{"compound": "clean Mo(110)", "system": "reaction InMe3 → InMe2* + Me* (InMe3 = trimethylindium) at a full inhibitor layer of aniline (bound by aniline → C6H6N* + ½ H2; 2.6 per nm²), 1.54 nm² surface unit cell", "method": "r²SCAN+rVV10", "remark": "an unconfirmed saddle", "r‡(In–C) for the reacting atoms [Å]": 2.63, "r‡(In–Mo) for the reacting atoms [Å]": 4.28, "r‡(C–Mo) for the reacting atoms [Å]": 2.38}